Calculated properties

1. SSe2Te2Zn5 [Cm], point defect V_Zn^0 (next to 4 Te), simulation box of 30 atoms: GGA-PBEsol (remark: doubtful) theoretical largest energy gap near the Fermi level 0.289 eV
2. wurtzite ZnSe [P63mc], As substituting for Se, 25% As: AM05 theoretical largest energy gap near the Fermi level 0.650 eV, theoretical gap between the highest occupied and lowest unoccupied levels 0.000 eV; vs observed: undoped ZnSe (wurtzite, P63mc): band gap 2.8 eV (300 K, direct)